{"compound": "clean Mo(110)", "system": "MoCl5 adsorbed on a full inhibitor layer of octylphosphonic acid (bound by OctPO3H2 → PC8H18O3* + ½ H2; 5.9 per nm²), 1.54 nm² cell", "method": "r2SCAN+rVV10", "remark": "the adsorbed precursor is ionized, so this holds only at about one per cell", "d(Mo_mol···H_inh), shortest [angstrom]": 2.87, "z(Mo, precursor) − z(top heavy atom, undisturbed layer) [angstrom]": 3.0, "net QTAIM (Bader) charge of the adsorbed species [e]": -0.47}